First-principles data

RbBe2CN3 (Cmcm, orthorhombic), temperature: 300
functional: r2SCAN+rVV10
lattice thermal conductivity along the most conductive direction at room temperature (BTE, r2SCAN): 26.65 W/m·K
lowest directional κL at room temperature (r2SCAN, phonon BTE): 4.23 W/m·K
lattice thermal conductivity anisotropy ratio κ_max/κ_min at room temperature (BTE, r2SCAN): 6.30
κL (avg., isotopically pure, 300 K, r2SCAN-BTE): 18.13 W/m·K
average phonon linewidth-to-frequency ratio at room temperature from the Boltzmann transport equation with r2SCAN: 3.3 %
proportion of κL due to wave-like phonon tunnelling at room temperature (Boltzmann equation, r2SCAN): 1 %